First-principles data

PBEsol gives Ni2Au (No. 164) a mass density of 13.43 g/cc, an average nearest-neighbour interatomic distance of 2.490 Å, a lattice parameter along the a axis of 2.688 Å, a cell length c of 6.208 Å and an average bond length from Au to its 12 closest atoms of 2.688 Å.

Stillinger-Weber (force field) predicts that Cd2Hg2SeTe3 (No. 156) (m/n superlattice, m = 2, n = 2) has an elastic stiffness coefficient c44 of 16.63 GPa, a highest Gamma-point phonon wavenumber of the calculated cell of 234.8 cm^-1, a Poisson's ratio (Hill) of 0.318, a longitudinal acoustic velocity (polycrystalline average) of 3.156 km s⁻¹, a shear sound speed (polycrystalline) of 1.631 km s⁻¹ and a ΘD (elastic) of 170.8 K.

r²SCAN gives HfTiW4N2 (No. 11) (m/n superlattice, m = 2, n = 2) a mean density of states in a window of roughly ±0.4 eV centred on EF of 0.542 states/eV per atom.

r²SCAN predicts that Zr2WGe2 (P4/mbm) has a mean density of states in a window of roughly ±0.4 eV centred on EF of 0.323 states/eV per atom.

PBEsol predicts that InCu5 (P-3m1) has a computed E_gap of 0.0 eV.

r²SCAN-L predicts that post-perovskite NaZnF3 (Cmcm) has a computed E_gap of 4.5 eV.

MGGAC predicts that Mn4Fe2Pb3Ge3 (Pmmm) (1 + 1 superlattice) has a net spin moment of 1.3 μB/atom.

MACE-MPA-0 (machine-learned potential) predicts that YPtPdIn (No. 186) has a cell volume per atom of 21 A^3/atom.

LDA gives Nb3Te (No. 223) a cell volume per atom of 18 A^3/atom.

LDA gives D03 Fe3Ge (remark: doubtful: it includes the strain energy of another functional's geometry) a formation energy per atom of -0.2 eV per atom.

r²SCAN predicts that MgZnSe2 (No. 65) (m/n superlattice, m = 1, n = 1) has a directional harmonic mean hole mass ⟨1/mh*⟩⁻¹ of 0.670 m₀.

vdW-DF3-opt2 gives HfZr2AlN (No. 63) (remark: doubtful: it includes the strain energy of another functional's geometry) a formation energy per atom of -1.1 eV per atom.